Simulation summary

Calculations on F1 O10 Si3 Y3 (P2<sub>1</sub>/c) with r2SCAN meta-GGA yield a gap slope with pressure of 34.3 meV/GPa, a calculated gap slope with log volume of -4.44 eV, a calculated least direct gap slope with log volume of -4.47 eV and a hydrostatic bulk modulus of 129 GPa.

With r2SCAN meta-GGA, we obtain for Sr4Ta3O10 (I4/mmm) a wavelength (dip in reflectance) of 450 nm and a reflectance (dip in reflectance) of 1 %.